Compound; Space group; System; Theory; Result
TiSnS2Se2; Cm, no. 8; substitutional P impurity at the S site (P_S) (site 3 of 3), site fraction 1/12; r²SCAN+SOC; D(E) averaged from about 0.4 eV below to about 0.4 eV above EF 0.278 states/eV per atom
Au4AgZn2Al; R-3m, no. 166; neutral Zn-on-Ag antisite defect (Zn_Ag), calculated in a cell of 32 atoms; DFT-PBEsol; D(E) averaged from about 0.4 eV below to about 0.4 eV above EF 0.264 states/eV per atom
Mg6ZnAl; C2/m, no. 12; substitutional Sn impurity at the Zn site (Sn_Zn), site fraction 1/4; DFT-PBEsol; D(E) averaged from about 0.4 eV below to about 0.4 eV above EF 0.386 states/eV per atom
CuMnFe4O8; F-43m; -; DFT-PBEsol; "D(E) averaged from about 0.4 eV below to about 0.4 eV above EF 0.794 states/eV per atom; spin polarisation of the electronic states near the Fermi level -73.07 %; largest on-site spin moment 3.573 μB"
TaNb2Mo5; Fmmm; -; vdW-DF-cx; D(E) averaged from about 0.4 eV below to about 0.4 eV above EF 0.599 states/eV per atom
Ca3Pt2Rh2Ge4; Immm, no. 71; neutral vacant Pt site (Va_Pt), calculated in a cell of 33 atoms; DFT-r2SCAN; D(E) averaged from about 0.4 eV below to about 0.4 eV above EF 0.385 states/eV per atom
Pt3Pd4Au; C2/m, no. 12; -; TM; D(E) averaged from about 0.4 eV below to about 0.4 eV above EF 1.501 states/eV per atom
Au5AgGa; P4/mmm, no. 123; -; DFT-PBEsol; D(E) averaged from about 0.4 eV below to about 0.4 eV above EF 0.305 states/eV per atom